1. RbGeIO6 (P312, No. 149), holes in the valence band: r²SCAN with spin–orbit coupling (remark: The holes are so heavy that they may hop rather than move in bands, which the calculation assumes) Seebeck coefficient at 300 K (doping 1e+18 per cm³) 861 μV/K, Seebeck coefficient at 300 K (doping 1e+19 per cm³) 663 μV/K, Seebeck coefficient at 300 K (doping 1e+20 per cm³) 464 μV/K, Seebeck coefficient at 300 K (doping 1e+21 per cm³) 265 μV/K
2. BaNb2O6 (C2221), electrons: HSE06 with spin–orbit coupling Seebeck coefficient at 900 K (doping 1e+18 per cm³) -769 μV/K, Seebeck coefficient at 900 K (doping 1e+19 per cm³) -571 μV/K, Seebeck coefficient at 900 K (doping 1e+20 per cm³) -372 μV/K, Seebeck coefficient at 900 K (doping 1e+21 per cm³) -172 μV/K